According to PBEsol+DMFT, Cu$_{5}$Rh$_{3}$ (No. 166) has a largest persistent d-electron local moment in the paramagnet of 0.172 μB and a maximum equal-time d-shell moment of 1.214 μB.
According to PBEsol+DMFT, a neutral Co-on-Fe antisite (site 1 of 6) in CoFe$_{14}$Ge (No. 65) (32-atom cell) has a largest persistent d-electron local moment in the paramagnet of 1.943 μB and a maximum equal-time d-shell moment of 2.405 μB.